Computed values

DFT (r2SCAN) gives polar orthorhombic (Pca21) HfO2 with Ca on 3.12% of the cation sites and compensating vacancies on 1.56% of the O sites ((001) film at -3% biaxial strain, one quasi-random Hf31CaO63 cell, uniform polarization reversal with the polar and spacer layers swapping roles) (remark: the same calculation in r2SCAN+rVV10 missed its lab check; real films switch at far lower fields) an intrinsic coercive field for forward switching, from the steepest slope of the energy path of 16.0 MV/cm and an intrinsic switching field from the maximum slope of the energy path, backward of 15.4 MV/cm.
DFT (r2SCAN) predicts that wurtzite Al0.67Sc0.33N with Si on 6.25% of the cation sites and compensating vacancies on 2.08% of the cation sites (stress-free, one quasi-random Al28Sc16Si3N48 cell, uniform polarization reversal through the layered hexagonal structure) (remark: the same calculation in r2SCAN+rVV10 missed its lab check; real films switch at far lower fields) has an intrinsic coercive field for forward switching, from the steepest slope of the energy path of 15.4 MV/cm and an intrinsic switching field from the maximum slope of the energy path, backward of 18.3 MV/cm.
DFT (LDA) gives wurtzite-type Zn0.67Mg0.33O containing Ge at 2.08% of cation sites and charge-balancing cation vacancies at 2.08% of cation sites (stress-free, single Zn30Mg16GeO48 special quasirandom structure, collective polarization reversal through the hexagonal-BN-like intermediate) (remark: the same calculation in r2SCAN+rVV10 missed its lab check; real films switch at far lower fields) an intrinsic coercive field for forward switching, from the steepest slope of the energy path of 11.1 MV/cm and an intrinsic switching field from the maximum slope of the energy path, backward of 7.7 MV/cm.
DFT-PBEsol predicts that ZrO2:Sc (Pca2₁, 12.5% cation-site substitution, 3.12% of O sites vacant for charge balance) (σ = 0, Zr28Sc4O62 SQS (one configuration), homogeneous P reversal through Pbcm, O anions traversing the metal planes) (remark: the same calculation in r2SCAN+rVV10 missed its lab check; the polar phase is strongly distorted; real films switch at far lower fields) has an intrinsic coercive field for forward switching, from the steepest slope of the energy path of 17.7 MV/cm and an intrinsic switching field from the maximum slope of the energy path, backward of 17.4 MV/cm.